Simulation summary

| Compound | Space group | Method | Result |
|---|---|---|---|
| orthorhombic BiCd₂O₂(PO₄) | Cmc2₁ | r2SCAN + SOC | valence-band spin splitting 7 meV; valence-band spin-splitting coefficient α 0.14 eV Å; CB spin splitting 69 meV |
| tetragonal K₃TlCl₄ | I4/mmm | r2SCAN + SOC | valence-band spin splitting 0.00 meV; valence-band spin-splitting coefficient α 0.00 eV Å; CB spin splitting 0.00 meV; conduction band spin splitting parameter αc 0.00 eV Å |
| rhombohedral K₂Na₂HgAs₂ | R3̄m | r2SCAN + SOC | valence-band spin splitting 0.00 meV; valence-band spin-splitting coefficient α 0.00 eV Å; CB spin splitting 0.00 meV; conduction band spin splitting parameter αc 0.00 eV Å |
| monoclinic K₂SbBr₅ | C2 | r2SCAN + SOC | valence-band spin splitting 3 meV; valence-band spin-splitting coefficient α 0.10 eV Å; CB spin splitting 2 meV |
| tetragonal C₂₄H₂₀O₄PRe | I4̄ | r2SCAN + SOC | valence-band spin splitting 3 meV; CB spin splitting 0.00 meV |
| Li2B12H12 | P21/c | r2SCAN + SOC | valence-band spin splitting 0.00 meV; valence-band spin-splitting coefficient α 0.00 eV Å; CB spin splitting 0.00 meV; conduction band spin splitting parameter αc 0.00 eV Å |
| monoclinic K₄Be₃O₅ | C2/c | r2SCAN + SOC | valence-band spin splitting 0.00 meV; valence-band spin-splitting coefficient α 0.00 eV Å; CB spin splitting 0.00 meV; conduction band spin splitting parameter αc 0.00 eV Å |
| monoclinic LaSe₂F | Cm | r2SCAN + SOC | valence-band spin splitting 0.00 meV; valence-band spin-splitting coefficient α 0.08 eV Å; CB spin splitting 5 meV; conduction band spin splitting parameter αc 0.17 eV Å |
| CaMgGe2O6 | C2/c | r2SCAN + SOC | valence-band spin splitting 0.00 meV; valence-band spin-splitting coefficient α 0.00 eV Å; CB spin splitting 0.00 meV; conduction band spin splitting parameter αc 0.00 eV Å |
| cubic ZnTa₄Te₄Se₄ | F4̄3m | r2SCAN + SOC | valence-band spin splitting 5 meV; CB spin splitting 27 meV; conduction band spin splitting parameter αc 0.28 eV Å |
| GaTiF5 | C2/c | r2SCAN + SOC | valence-band spin splitting 0.00 meV; valence-band spin-splitting coefficient α 0.00 eV Å; CB spin splitting 0.00 meV; conduction band spin splitting parameter αc 0.00 eV Å |
| monoclinic Cs₃La₂YTe₆ | C2/m | r2SCAN + SOC | valence-band spin splitting 0.00 meV; valence-band spin-splitting coefficient α 0.00 eV Å; CB spin splitting 0.00 meV; conduction band spin splitting parameter αc 0.00 eV Å |